Computed values

- baddeleyite-type HfO2, W_Hf–Sn_Hf, charge -2, spin 1, about C1 symmetry, nucleus: W with 7 O at 1.97 to 2.21 Å, part of the defect and with the most spin: HSE06 (remark: transition-metal guests' couplings missed their lab check; the orbital term is left out, and may be large; the isotropic part lacks core polarization; in a test radical the isotropic part was over 25% off the all-electron value) anisotropic ¹⁸³W hyperfine coupling constant b (A∥ = a + 2b) -9.84 MHz
- HfZrO4 (Pc), W on Hf's site, polar orthorhombic phase, Hf and Zr in alternate (001) planes, charge 0, spin 1, about C1 symmetry, nucleus: W with 7 O at 2.03 to 2.26 Å, part of the defect and with the most spin: PBEsol on HSE06 geometries (remark: transition-metal guests' couplings missed their lab check; the orbital term is left out, and may be large; the isotropic part lacks core polarization) anisotropic ¹⁸³W hyperfine coupling constant b (A∥ = a + 2b) 8.65 MHz
- rutile TiO2 (P4_2/mnm, no. 136), W_Ti, charge 0, spin 1, about Cs symmetry, nucleus: W with 6 O at 1.87 to 1.99 Å, part of the defect, 3.61 Å from the atom with the most spin: HSE06 (remark: transition-metal guests' couplings missed their lab check; the orbital term is left out, and may be large; the isotropic part lacks core polarization; in a test radical the isotropic part was over 25% off the all-electron value) anisotropic ¹⁸³W hyperfine coupling constant b (A∥ = a + 2b) -14.8 MHz